Computed values

trigonal Ag2AlGaO4 (P-3m1)
functional: DFT-PBEsol
frequency of the lowest Γ-point optical mode (negative values denote imaginary frequencies): 40.92 cm-1

double perovskite AlO6SbSr2
functional: DFT (r2SCAN)
remark: doubtful
harmonic average of the effective mass of holes over crystal directions: 0.955 m_0

orthorhombic LiNiO2 (Fddd)
functional: DFT (LDA)
net magnetic moment μ: 0.00 μB per atom

trigonal MgSeSnTe (P3m1)
functional: RPBE
harmonic average of the effective mass of holes over crystal directions: 0.348 m_0

orthorhombic LiMnO2 (Fddd), -0.75% biaxial strain parallel to (001)
functional: RPBE
calculated E_gap: 1.22 eV

hexagonal CsI3Mg (P6_3/mmc)
functional: DFT-PBE
harmonic average of the effective mass of holes over crystal directions: 1.086 m_0

Cd3SeTe2 (P3m1)
functional: PET-MAD-S 1.6 (machine-learned potential)
mean atomic volume: 33.1 Å3/atom

monoclinic Cd4CuGaO6 (P2/m)
functional: DFT-PBEsol
lattice constant a: 5.553 Å
b lattice parameter: 3.283 Å
c: 7.979 Å
D_calc: 7.770 g/cc
⟨dNN⟩: 2.122 Å
β angle of the conventional unit cell: 93.97 °

hexagonal C2NbSi (P6_3mc)
functional: DFT-PBE
lattice constant a: 3.224 Å
c: 11.05 Å
D_calc: 4.841 g/cc
⟨dNN⟩: 1.966 Å
shortest bond length from Si to its first coordination sphere: 1.928 Å
longest Si–X distance (X = first-shell neighbor): 1.958 Å

tetragonal C3Si (P-4m2), under biaxial strain of +2% in the (001) plane, other dimensions fixed
functional: GFN1-xTB (tight binding)
calculated smallest valence-to-conduction band gap at the same k-point: 3.162 eV

orthorhombic GeSi (Pmm2), +0.8% biaxial strain parallel to (001)
functional: DFT-PBE
longest Ge–X distance (X = first-shell neighbor): 2.488 Å
out-of-plane strain normal to (001): -0.566 %

rock-salt FK
functional: GW (G0W0 from PBE)
calculated smallest valence-to-conduction band gap at the same k-point: 9.816 eV
experiment: band gap 10.8 eV (rock salt, mostly low-temperature values)

triclinic Mg4S5Se3 (P1)
functional: HSE06@PBE
calculated E_gap: 1.30 eV

tetragonal Ba2BiMn2Sb3 (I4mm)
functional: DFT-PBE
mean atomic volume: 31.3 Å3/atom

trigonal AlGaInN3 (P3m1)
functional: DFT (LDA)
calculated E_gap: 0.79 eV

monoclinic Hf3S8Zr (C2/m), +3% biaxial strain parallel to (100)
functional: PET-OMat-S+D3(BJ) (machine-learned potential)
energy difference ΔE with respect to the unstrained lattice: 19.04 meV/atom
mean in-plane stress σ∥ (positive = tensile): 4.530 GPa

tetragonal MoO6W (P4mm), +0.75% biaxial strain parallel to (001)
functional: HSE06@PBE
calculated E_gap: 1.77 eV

MoFe2Al (I4/mmm), -3% biaxial strain in the (001) plane
functional: SevenNet-l3i5 (machine-learned potential)
mean atomic volume: 12.5 Å3/atom

tetragonal BaHf2O6Sr (P4/mmm), +1.6% biaxial strain parallel to (110)
functional: CHGNet 0.3.0 (machine-learned potential)
remark: without LO-TO splitting
highest phonon wavenumber at q = 0 (without LO–TO splitting): 667 cm-1

GeSi3C3Sn (P3m1), at 4.5 GPa
functional: DFT (LDA)
calculated E_gap: 0.00 eV

PdIn (Pm-3m), +3% biaxial strain in the (001) plane
functional: DFT-PBE
remark: without LO-TO splitting
highest phonon wavenumber at q = 0 (without LO–TO splitting): 128 cm-1

In2GaAlN4 (I-4)
functional: DFT-PBE
remark: doubtful: it includes the strain energy of another functional's geometry
enthalpy of formation: -0.49 eV/atom

monoclinic AlGa3N2P2 (Cm), under uniaxial strain of -2.4% in the [010] direction
functional: DFT (r2SCAN)
N(E) within ~0.2 eV of EF: 0.034 states/eV per atom
energy difference ΔE with respect to the unstrained lattice: 5.973 meV/atom
uniaxial normal stress (compression negative): -5.179 GPa

MgZnO2 (Cm), -1% biaxial strain in the (001) plane
functional: DFT-PBEsol
longest O–X distance (X = first-shell neighbor): 1.987 Å
out-of-plane strain normal to (001): 1.062 %